r2SCAN run on NaNiIO6 in P312 finished: highest polar longitudinal optical phonon frequency = 729 cm⁻¹
r2SCAN and r2SCAN+rVV10 run on Ga(NH3)F3 in Aem2 (remark: has imaginary modes) finished: high-frequency dielectric constant = 2.29, optical refractive index = 1.51, birefringence magnitude = 0.008, optical reflectivity at photon energies below Eg = 0.042, electronic contribution to the polarizability = 5.04 Å³ per formula unit, highest polar longitudinal optical phonon frequency = 3475 cm⁻¹